DFT results

crystal  space group  system  theory  remark  result
NaCl-type gallium(II) telluride(110) surface  -  4.1 Å film  TASK  -  density of states N(E) averaged over approximately E_F ± 0.2 eV 0.296 states/eV per atom
V2Sn(101) surface  I4/mmm, tetragonal  9.1 Å film  PBEsol  -  surface energy σ 2.18 J/m2
PtSnS(100) surface  Pca2_1, orthorhombic  6.1 Å film  PBEsol  -  valence band maximum below the vacuum level 5.51 eV
CsGeBiBr6  P312, trigonal  -  LDA  doubtful: it includes the strain energy of another functional's geometry  enthalpy of formation -1.19 eV per atom
CsCl-type VRu  -  Ti_V, 1 in 16  HSE06  -  density of states N(E) averaged over approximately E_F ± 0.4 eV 0.785 states/eV per atom
Cs2Sn2O3  R-3m, rhombohedral  neutral Va_Cs (site 1 of 2), 28-atom cell, from the pure elements  MACE-MPA-0 (machine-learned potential)  -  E_form 1.78 eV
CaPdSi  P21/c  In substituting for Pd, 1 in 8  PBEsol  -  energy of substitution 1.62 eV
double perovskite LiLa2ReO6  -  neutral Va_Re, 40-atom cell  PBEsol  doubtful: the moment doesn't fit the electron count, so bands are partly filled on this k-mesh  density of states N(E) averaged over approximately E_F ± 0.4 eV 0.400 states/eV per atom; spin polarisation of the electronic states near the Fermi level 14.12 %; cell spin magnetic moment 0.846 Bohr magnetons; max. atomic spin moment m_s 0.146 Bohr magnetons
MgRu2Sn2  P4/mbm, tetragonal  neutral Sn_i, 30-atom cell  r²SCAN  -  density of states N(E) averaged over approximately E_F ± 0.4 eV 0.421 states/eV per atom
Bi2OSF2(110) surface  Pmc2_1, orthorhombic  10.3 Å film  HISS+SOC  -  electron affinity χ 4.45 eV
BaCoTe2O8  C2/m, monoclinic  -  r²SCAN+rVV10  -  volume per atom 15.7 Å³ per atom
Y2C3N6  R-3c, rhombohedral  Ti_Y, 1 in 8  HSE06  -  calculated E_gap (HOMO-LUMO) 2.603 eV; cell spin magnetic moment 1 Bohr magnetons; max. atomic spin moment m_s 0.874 Bohr magnetons
SrCu3  -  (11-20) thin film, about 10 Å thick, with Zn for the outermost Cu  PBEsol  -  calculated band-gap energy 0.00 eV
YNbIr2Sb2(110) surface  Pmn2_1, orthorhombic  8.0 Å film  LDA  -  electron affinity χ 3.64 eV
Sc4O(110) surface  Cmce, orthorhombic  11.2 Å film  MACE-MPA-0 (machine-learned potential)  -  surface energy σ 1.65 J/m2
Ba2Mg2Ga  P-1, triclinic  -  PBEsol  -  density of states N(E) averaged over approximately E_F ± 0.4 eV 0.713 states/eV per atom
AgCu9(100) surface  Cmmm, orthorhombic  3.6 Å film  EAM (force field)  -  surface energy σ 1.29 J/m2
Pd3NiSe8  C2/m  sheet, 2 layers  r²SCAN  -  density of states N(E) averaged over approximately E_F ± 0.2 eV 0.410 states/eV per atom
In2AlAs3  Imm2, orthorhombic  -  HSE06@PBE  -  calculated band-gap energy 1.00 eV
Hf5C4N  C2/m  (100) surface, 4.7 Å film  BEEF-vdW  -  work function φ 4.50 eV
GaAl2Sb3  P2, monoclinic  neutral Va_Ga, 24-atom cell, from the pure elements  optB88-vdW  doubtful: it includes the strain energy of another functional's geometry  E_form 2.17 eV
RhCo3Pt  R3m  (11-20) surface, 7.8 Å film  PBEsol  -  density of states N(E) averaged over approximately E_F ± 0.2 eV 1.270 states/eV per atom; spin polarisation of the electronic states near the Fermi level -32.41 %; max. atomic spin moment m_s 1.979 Bohr magnetons
FeAl6  Cmcm, orthorhombic  Sn_Fe, 16.7% Sn  r²SCAN+rVV10  -  density of states N(E) averaged over approximately E_F ± 0.4 eV 0.390 states/eV per atom
Zr3C2O  C2/m, monoclinic  N_O, 1 in 6  r²SCAN+rVV10  -  density of states N(E) averaged over approximately E_F ± 0.4 eV 0.246 states/eV per atom